First-principles data

At the r2SCAN+rVV10 level, single-layer MoSe2 in contact with 1T-TaS2 shows a rigid work of separation of 0.357 J/m2, a monolayer–substrate separation of 3.17 Å, a contact work function of 5.20 eV and a vacuum level with the sheet relative to that without it of -0.148 eV.